HSE predicts that Sn on Si's site in Si2N2O [Cmc21] (charge -1, spin 1/2, about C1 symmetry, nucleus: N with 2 Si at 1.68 to 1.69 Å and 1 Sn at 2.05 Å, 2.05 Å from the atom with the most spin) (remark: this charge is never the stable one) has a nitrogen-14 hyperfine interaction tensor eigenvalue closest to zero of 18.1 MHz, a ¹⁴N principal hyperfine coupling constant (middle by magnitude) of 18.2 MHz, a largest-magnitude principal value of the ¹⁴N hyperfine tensor of 25.4 MHz and a core spin-polarisation contribution to the ¹⁴N Fermi contact term of -1.94 MHz.